Calculated properties

[r2SCAN] CaH4C4O6 [C2221]: nearest neighbours (H–O) = 0.99 Å, nearest neighbours (H–C) = 1.10 Å, nearest neighbours (C–O) = 1.26 Å, nearest neighbours (Ca–O) = 2.36 Å
[r2SCAN] Ni3Pd7 intermetallic [C2/m]: nearest neighbours (Ni–Pd) = 2.58 Å
[r²SCAN+U] Ca3Fe2Ga2O10 (calcium iron gallium oxide) [Pc]: nearest neighbours (Ga–O) = 1.81 Å, nearest neighbours (Fe–O) = 1.82 Å, nearest neighbours (Ca–O) = 2.21 Å
[r2SCAN] RbBi3O4Cl2 [Amm2]: nearest neighbours (Bi–O) = 2.18 Å, nearest neighbours (Rb–O) = 2.83 Å, nearest neighbours (Rb–Cl) = 3.26 Å, nearest neighbours (Bi–Cl) = 3.30 Å
[r2SCAN] Zr3InN (zirconium indium nitride) [P-1]: nearest neighbours (Zr–N) = 2.24 Å, nearest neighbours (Zr–In) = 2.92 Å
[r2SCAN] La3Ru2Cu4 intermetallic [C2/m]: nearest neighbours (Cu–Cu) = 2.41 Å, nearest neighbours (Ru–Cu) = 2.45 Å, nearest neighbours (La–Ru) = 3.06 Å, nearest neighbours (La–Cu) = 3.09 Å
[r2SCAN] KLiMnN2 (potassium lithium manganese nitride) [C2/m]: nearest neighbours (Mn–N) = 1.85 Å, nearest neighbours (Li–N) = 1.95 Å, nearest neighbours (K–N) = 2.79 Å
[r2SCAN] LiIr5Be6 intermetallic [Immm]: nearest neighbours (Ir–Be) = 2.33 Å, nearest neighbours (Li–Be) = 2.49 Å